Compound & System & Method & Remark & Activation energy E$_a$ (reference: reactants adsorbed separately) [eV] \\
\hline
the reaction Ru(cymene)* + O* → Ru(cyclo[C(C(CH3)2)CHCHC(CH3)CHCH])* + OH* on Ru(0001) & cymene: p-cymene & rev-vdW-DF2 & this method missed its lab check; the barrier may be too low, as DFT didn't follow the whole path & 1.42 \\
reaction CH$_3$CH* + O* → CH$_2$CH* + OH* on the Mo(321) surface & - & optB88-vdW//rev-vdW-DF2 & the same calculation in rev-vdW-DF2 missed its lab check & 1.06 \\
reaction Rh(acac)(CO)2* + O* → Rh(CO)2* + CH3C(O)2CHC(CH3)O* on Rh(111) & acac: acetylacetonate & rev-vdW-DF2 & this method missed its lab check; the saddle is only one stage's, and another may be higher; DFT didn't follow the whole path & 1.66 \\
the reaction Ir(MeCp)(cod)* + O* → Ir(MeCp)* + cyclo[CH(O)CH2CH2CHCHCH2CH2CH]* on Ir(211) & cod: 1,5-cyclooctadiene & optB88-vdW//rev-vdW-DF2 & the same calculation in rev-vdW-DF2 missed its lab check; a much lower path may exist & 2.96 \\